Computed values

Crystal & Symmetry & Case & Functional & Remark & Result \\
\hline
Cr3Ge & Fm-3m & - & r²SCAN & - & density of states within about 0.2 eV of the Fermi level 0.627 states/eV per atom; mean Fermi velocity 2.397 10⁵ m/s; spin polarisation near the Fermi level -97.56 %; largest spin moment on one atom 2.851 μB; orbital moment of the most magnetic element -0.003 μB \\
HgTe & P63/mmc & at 1 GPa & optB86b-vdW & - & density of states within about 0.2 eV of the Fermi level 0.547 states/eV per atom \\
Mg2InBi5 & I4/mmm & - & r²SCAN & doubtful: it relaxed to a cell whose proportions differ from the given one's by over 8% & density of states within about 0.2 eV of the Fermi level 0.576 states/eV per atom; shear modulus (Hill average) 6.39 GPa; Young's modulus (Hill average) 18.35 GPa; elastic constant C11 61.51 GPa; elastic constant C12 45.43 GPa; elastic constant C13 44.33 GPa \\
In2AlAs3 & I4/mmm & - & DFT-LDA & - & density of states within about 0.2 eV of the Fermi level 0.513 states/eV per atom \\
YSc2Ga2N5 & I4/mmm & on the lattice of YSc2In2N5 & r²SCAN & - & density of states within about 0.2 eV of the Fermi level 0.028 states/eV per atom \\
Fe2AlS2 & I4/mmm & - & AM05 & - & density of states within about 0.2 eV of the Fermi level 0.301 states/eV per atom \\
TiSSe & Cm & on the lattice of VSSe & BEEF-vdW & - & density of states within about 0.2 eV of the Fermi level 0.296 states/eV per atom \\
Fe4Pt3Pd & Pmmm & - & GGA-PBEsol & - & density of states within about 0.2 eV of the Fermi level 0.655 states/eV per atom; spin polarisation near the Fermi level -38.34 %; shear modulus (Hill average) 105.4 GPa; Young's modulus (Hill average) 273.2 GPa; largest spin moment on one atom 2.948 μB; Poisson's ratio (Hill average) 0.296 \\
Al2Co5Ni & I4/mmm & on the lattice of Fe2Co5Ni & HSE & - & density of states within about 0.2 eV of the Fermi level 0.315 states/eV per atom; spin polarisation near the Fermi level -10.59 %; largest spin moment on one atom 1.757 μB \\
Hf2PdAs4 & P-4m2 & +1.5% shear strain between [110] and [001] & GGA-PBEsol & - & density of states within about 0.2 eV of the Fermi level 0.333 states/eV per atom; energy relative to the unstrained cell 0.825 meV/atom; shear stress 0.974 GPa \\
HfGaB4 & Immm & - & MS2 & - & density of states within about 0.2 eV of the Fermi level 0.162 states/eV per atom \\
Pt3Te2 & R32 & +1.5% biaxial strain in the (11-20) plane & GGA-PBEsol & - & density of states within about 0.2 eV of the Fermi level 0.314 states/eV per atom; energy relative to the unstrained cell 4.588 meV/atom; mean in-plane stress, positive in tension 2.355 GPa \\
In3GaSb4 & P4/mmm & - & DFT-LDA & doubtful & density of states within about 0.2 eV of the Fermi level 0.621 states/eV per atom \\
Hf3Mn4Al & R-3m & - & v2-sregTM & - & density of states within about 0.2 eV of the Fermi level 0.776 states/eV per atom; spin polarisation near the Fermi level -86.60 %; largest spin moment on one atom 2.213 μB \\
KPtF3 & Pm-3m & - & AM05 & - & density of states within about 0.2 eV of the Fermi level 0.257 states/eV per atom \\
DyFe3B2 & P6/mmm & +6.75% shear strain between [11-20] and [0001] & HSE & - & density of states within about 0.2 eV of the Fermi level 0.273 states/eV per atom; spin polarisation near the Fermi level 21.86 %; largest spin moment on one atom 4.811 μB \\